NiO₆SnTl₂ (C2) / r²SCAN+U / effective hole mass parallel to b: 1.7 m₀ / effective hole mass along a direction tilted 2° from the c axis: 3.4 m₀ / effective mass of holes at 2° to the bc-plane normal: 40 m₀
As₂La₄SeSn (P2/m) / r²SCAN+rVV10 / colour parameter L*: 63 / CIELAB a* (+ red, − green): -1 / CIELAB b*: 0.00 / C* (CIELAB color): 1
Ba₃Li₂O₆Pa (P3̄m1) / r2SCAN / Ba 5d contribution to N(EF) in states per eV per Ba atom: 0.21 / Pa 6d contribution to N(EF) in states per eV per Pa atom: 0.010 / Pa 5f contribution to N(EF) in states per eV per Pa atom: 0.057 / O 2p contribution to N(EF) in states per eV per O atom: 0.016
BaIn₂PdRh (P4/nmm) / r2SCAN / electronic DOS at the Fermi energy: 0.57 per eV per atom
Cu₄S₁₆Ti₇ (R3m) / r2SCAN / heat of formation: -1.2 eV/atom
RhRuSbZn (F4̄3m) / r2SCAN / avg. Bader vol. (Ru): 16.5 Å³ / avg. Bader vol. (Rh): 16.4 Å³ / avg. Bader vol. (Zn): 10.8 Å³ / avg. Bader vol. (Sb): 16.1 Å³
MnN₃Sr₂ (Cmce) / r2SCAN / E above hull: 8 meV/atom / cohesive energy per atom: 4.45 eV/atom / calculated density: 4.87 g cm⁻³
NaGa(SO4)2 (C2/m) / r2SCAN / effective mass of electrons: 0.68 m₀
AgCoIrF6 (P-31c) / r²SCAN+U / ab-plane effective electron mass: 0.56 m₀ / electron effective mass along c: 0.57 m₀
Mn2CoRu (P4/mmm) / r2SCAN / ħω_p: 4.32 eV / RMS Fermi velocity: 3.91 ×10⁵ m/s / ρλ: 11.2 ×10⁻¹⁶ Ω m² / ħω_p,min: 3.85 eV / largest principal plasma frequency: 4.54 eV / figure of merit ρλ along the optimal transport axis: 10.0 ×10⁻¹⁶ Ω m²
AlCo₄Y₄ (C2/m) / r2SCAN / average volume per atom: 20 Å³/atom
Al₁₇La₂ (R3̄m) / r2SCAN / average La Bader charge: 1.32 e / average Al Bader charge: -0.15 e